DFT results

transition-state theory on ωB97M-V//r2SCAN+rVV10 gives the reaction O-H* + Ru(EtCp)2 → O-Ru(EtCp)* + EtCpH (Ru(EtCp)2 = bis(ethylcyclopentadienyl)ruthenium) at a full inhibitor layer of acetic acid (bound by AcOH + OH* → C2H3O2* + H2O; 3.4 per nm²), less one molecule per cell, on a-SiO$_2$ slab with 4.1 surface OH per nm² (at a gas pressure of 10 Pa, in a 1.45 nm² simulation cell) (remark: not checked against measurements; one patch of a glass that a learned potential made; the slab has a lower form; with estimated vibrations) an Arrhenius activation energy referenced to the adsorbed state at 250 °C of 2.31 eV, a common logarithm of the forward reaction rate coefficient (per second, from the adsorbed state) at 250 °C of -11.2, a base-10 logarithm of the reverse rate coefficient in s⁻¹ at 250 °C of 5.1, an Arrhenius desorption energy E$_{des}$ of the gaseous product, T = 250 °C of 1.14 eV, a log10(k$_{des}$/s⁻¹) of the gaseous product at 250 °C of 6.7 and a log10 of the reaction probability at 250 °C of -22.3.